Computed values

formula  symmetry  method  remark  net moment [μB per atom]
spinel MgY<sub>2</sub>Te<sub>4</sub>  -  DFT-r2SCAN  -  0.00
V<sub>2</sub>Sr<sub>2</sub>BaO<sub>8</sub>  R-3m, #166  r2SCAN+U  -  0.00
Cu<sub>5</sub>Y<sub>12</sub>Sb  Immm, #71  DFT-PBEsol  -  0.00
Cu<sub>2</sub>CaS<sub>2</sub>  P-3m1, #164  DFT-r2SCAN  -  0.00
Ta<sub>4</sub>BTe<sub>8</sub>  Pbam, #55  r2SCAN+rVV10  -  0.00
Sc<sub>2</sub>C  P-3m1, #164  DFT-r2SCAN  -  0.00
TcPbO<sub>3</sub>  Imma, #74  DFT-r2SCAN  -  0.00
calcite (CaCO<sub>3</sub>)  -  DFT-HSE06  -  0.00
ZnZr<sub>3</sub>C  Pm-3m, #221  DFT-r2SCAN  -  0.00
PbGaSr<sub>2</sub>N  P2<sub>1</sub>/m, #11  DFT-r2SCAN  -  0.00
stannite-type ZnCu<sub>2</sub>GeS<sub>4</sub>  -  DFT-HSE06  -  0.00
K<sub>2</sub>C<sub>2</sub>O<sub>4</sub>  Pbam, #55  DFT-r2SCAN  -  0.00
Cs<sub>2</sub>SiF<sub>6</sub>  Fm-3m, #225  r2SCAN+rVV10  -  0.00
CuHf<sub>4</sub>Ge<sub>4</sub>  C2/m, #12  DFT-r2SCAN  -  0.00
orthorhombic NiGe  -  DFT-r2SCAN  -  0.00
BaBe2Si2O7  Pmn21  DFT-r2SCAN  -  0.00
NaAlP2S6  Fdd2  r2SCAN+rVV10  -  0.00
V<sub>24</sub>Al<sub>7</sub>SbO<sub>72</sub>  P-1, #2  DFT-r2SCAN  -  0.00
SrCo<sub>2</sub>As<sub>2</sub>O<sub>8</sub>  I4<sub>1</sub>cd, #110  r2SCAN+U  -  0.00
TaScO<sub>4</sub>  Cmc2<sub>1</sub>, #36  DFT-r2SCAN  -  0.00
Ga<sub>7</sub>NiSi<sub>8</sub>O<sub>28</sub>  P1, #1  DFT-r2SCAN  -  0.00
Sn<sub>4</sub>Rb<sub>3</sub>  Immm, #71  DFT-r2SCAN  -  0.00
AlZn<sub>3</sub>Hf<sub>2</sub>  R-3m, #166  DFT-r2SCAN  the magnetic order is undecided  0.00
Co<sub>20</sub>V<sub>3</sub>B<sub>6</sub>  Fm-3m, #225  DFT-r2SCAN  -  0.74